{"formula": "Cl/Si(100)-(2×1) at one Cl per dimer atom", "case": "reaction Cl* + Hf(NEtMe)4 → NEtMe* + HfCl(NEtMe)3 (Hf(NEtMe)4 = tetrakis(ethylmethylamido)hafnium), 10 Pa gas pressure, 1.18 nm² cell", "xc": "transition-state theory on optB88-vdW//r²SCAN+rVV10", "remark": "r2SCAN+rVV10 missed its lab check on sticking probabilities; a lower path may exist; an electron probably moves on adsorption; crowded by its periodic images", "log10 of the net rate per site in s⁻¹, ignoring competing reactions (150 °C)": -9.4, "log10 of the net rate per site in s⁻¹, ignoring competing reactions (250 °C)": -8.5, "log10 of the net rate per site in s⁻¹, ignoring competing reactions (350 °C)": -8.0, "log10 of the net rate per site in s⁻¹, ignoring competing reactions (450 °C)": -7.5}
{"formula": "OH-terminated amorphous HfO2 (6.7 OH nm⁻²)", "case": "reaction [C4H9S]* + ZrCl4 → Cl* + [C4H9S]ZrCl3 at a full inhibitor layer of butanethiol (bound by BuSH + OH* → C4H9S* + H2O; 3.3 per nm²), 10 Pa gas pressure, 1.19 nm² cell", "xc": "transition-state theory on optB88-vdW//r²SCAN+rVV10", "remark": "not checked against measurements; in the adsorbed product the ligand only bridges to the surface; no saddle was found; one patch of a glass that a learned potential made; the products lie above the transition state; with estimated vibrations", "log10 of the net rate per site in s⁻¹, ignoring competing reactions (150 °C)": -2.9, "log10 of the net rate per site in s⁻¹, ignoring competing reactions (250 °C)": 1.5, "log10 of the net rate per site in s⁻¹, ignoring competing reactions (350 °C)": 2.6}